DFT results

Q: What does r2SCAN give for the (100) surface of Zr2VN2 (space group C2/m) (9.0 Å film)?
A: The electronic DOS in a window of about ±0.2 eV centered on the Fermi energy is 0.342 states/eV per atom and the spin polarization near the Fermi level is 12.35 %.

Task: estimate the r2SCAN result for a neutral Co-on-Ir antisite defect in MoIr2Co (space group Cmcm, #63) (32-atom host supercell).
Answer: electronic DOS in a window of about ±0.4 eV centered on the Fermi energy 0.589 states/eV per atom, spin polarization near the Fermi level 15.61 %, net spin magnetic moment per cell 12.19 μB and maximum site-projected spin moment 1.540 μB

Task: estimate the r2SCAN result for ordered Hf0.5Ti0.5Au (space group C2/m, #12).
Answer: Voigt-Reuss-Hill Poisson ratio ν_VRH 0.353, isotropic aggregate VP 3.868 km s⁻¹, S-wave velocity of the polycrystalline material 1.844 km s⁻¹ and θD from the mean sound velocity 235.0 K

Task: estimate the HSE06 result for the (010) surface plane of Mn5Ga6 (space group Immm, #71) (t_film = 9.2 Å).
Answer: net spin moment 1.75 Bohr magnetons per atom

Q: What does HSE06 give for Sr6Rh2Ag (space group P-31m)?
A: The electronic DOS in a window of about ±0.2 eV centered on the Fermi energy is 0.483 states/eV per atom.

Q: What does r2SCAN give for a neutral As-on-Ga antisite defect (site 2 of 2) in ordered Ga0.375Al0.625As (space group Cm, #8) (64-atom host supercell)?
A: The calculated max. energy gap near EF is 0.628 eV and the calculated E_gap (HOMO-LUMO) is 0.596 eV.

Task: estimate the PET-OMat-S (machine-learned potential) result for CoIn4 (space group Pm-3m, #221).
Answer: volume 25.1 Å^3/atom

Q: What does r2SCAN give for Sr6Te3S2Se (space group C2, #5)?
A: The harmonic average of the effective mass of holes over crystal directions is 0.473 m0 and the energy of mixing ΔE_mix (reference states: Sr6S5Se and Sr6Te5Se, both in space group C2/m) is 38.40 meV/atom.

Q: What does r2SCAN give for Hf2WSi2 (space group P4/mbm, #127)?
A: The calculated bandgap energy is 0.00 eV.

Q: What does LDA give for the (001) surface plane of YZr2Ga (space group Cmcm, #63) (t_film = 8.3 Å)?
A: The WF is 3.61 eV.

Q: What does GAM give for the (11-20) surface plane of ordered In0.5Ga0.5F3 (space group R-3, #148) (t_film = 10.3 Å)?
A: The CBM depth below vacuum is 6.06 eV.

Q: What does r2SCAN give for the (10-10) surface plane of La6AlTe2 (space group P-62m, #189) (t_film = 22.4 Å)?
A: The mean distance to the closest neighbouring atom is 3.238 Å, the film thickness measured between the outermost atomic centers is 20.65 Å and the shortest interatomic distance is 3.087 Å.

Q: What does PET-OMat-S (machine-learned potential) give for AgHg2GaSe4 (space group Ama2, #40)?
A: The ΔEf is -0.31 eV per atom.

Task: estimate the OFR2 result for TlCdSbBr6 (space group P312, #149).
Answer: calculated max. energy gap near EF 2.626 eV and calculated E_gap (HOMO-LUMO) 2.626 eV

Task: estimate the HSE06 result for the (010) surface of HfTiSi (space group Pnma) (9.1 Å film).
Answer: electronic DOS in a window of about ±0.2 eV centered on the Fermi energy 0.607 states/eV per atom

Task: estimate the HSE06 result for Hf3NbCN2 (space group I4mm, #107).
Answer: electronic DOS in a window of about ±0.2 eV centered on the Fermi energy 0.296 states/eV per atom

Task: estimate the WC result for Pd4Au3In2 (space group C2/m, #12) (remark: doubtful: it includes the strain energy of another functional's geometry).
Answer: ΔEf -0.36 eV per atom

Q: What does LDA give for the (11-20) surface plane of Ru2CoCu (space group P-6m2, #187) (t_film = 7.8 Å) (remark: doubtful: it includes the strain energy of another functional's geometry)?
A: The specific surface energy is 3.31 J m⁻².

Task: estimate the SevenNet-0 (machine-learned potential) result for SrAu2P (space group I-4m2, #119).
Answer: volume 24.3 Å^3/atom

Q: What does HSE06 give for a (001) surface slab of Pt3AgCu8 (film thickness ~13 Å, {111}-oriented with respect to the parent cubic axes, Ni in place of the outermost Cu)?
A: The spin polarization near the Fermi level is -1.70 %.

Task: estimate the PET-OMat-S (machine-learned potential) result for the (100) surface plane of YGeS (space group I4/mmm, #139) (t_film = 7.5 Å).
Answer: specific surface energy 0.92 J m⁻²

Experimentally, undoped CdSnO3 (ilmenite, R-3) has a band gap of 3.07 eV.
Task: estimate the PBEsol result for Ir replacing Cd in ilmenite cadmium metastannate (space group R-3, #148) (1 out of 8).
Answer: calculated max. energy gap near EF 1.040 eV and calculated E_gap (HOMO-LUMO) 0.000 eV

Q: What does HSE06 give for a neutral Ir vacancy (site 2 of 3) in La4Ir3Cu (space group Pmm2) (32-atom cell)?
A: The electronic DOS in a window of about ±0.4 eV centered on the Fermi energy is 0.534 states/eV per atom.

Task: estimate the LDA result for the (11-20) surface plane of CaScB4 (space group P6/mmm, #191) (t_film = 9.5 Å).
Answer: calculated bandgap energy 0.00 eV